First-principles data

Co₂Rh₄Ni₅ (P1̄, No. 2) was studied in HSE06 (remark: doubtful: it includes the strain energy of another functional's geometry), where its mixing energy relative to Rh₆Ni₅ and Co₆Ni₅ in the P1̄ structure equals -34.43 meV atom⁻¹.